{"formula": "otherwise H-covered Si/Ge(001)-(2×1) with 1 ML Si", "case": "reaction Cl* + H* → HCl(g) (recombinative desorption) at neighbouring atoms of two dimers in one row (Si-Cl and Si-H), 2.56 nm² supercell", "xc": "transition-state theory on RPBE//r2SCAN+rVV10", "remark": "r2SCAN+rVV10 missed its lab check on barriers; a state with two lone dangling bonds may have a lower, spin-polarized form; the products lie above the transition state; the saddle may be that of another motion", "log10(k/s⁻¹) at 300 °C": -9.1, "log10(k/s⁻¹) at 400 °C": -5.8, "log10(k/s⁻¹) at 500 °C": -3.3}